Crystal; System; Functional; Remark; E_seg^FS, interstitial solute from bulk MoSi2 to the MoSi2 fracture surface (negative = bound) [eV]
interstitial N at the coincidence interface of tetragonal MoSi2(110) with N-terminated WC-type TaN(0001); one solute atom per 0.71 nm², matched at 4:9 surface cells, rotated by 0.1°, TaN strained by 2.8% and 2.5%; r²SCAN; "not checked against measurements; an idealized interface, with no sites tried inside the TaN; the fracture surfaces are metastable; the host has moments that may be an artifact"; -4.15
interstitial N at the coincidence interface of tetragonal MoSi2(110) with two sheets of graphene; 0.71 nm² per solute atom, 4:13 coincidence of surface unit cells, 13.9° in-plane rotation, strain in graphene of 2.1% and 1.8%; r²SCAN+rVV10; "not checked against measurements; an idealized interface, with no sites tried inside the graphene"; -4.67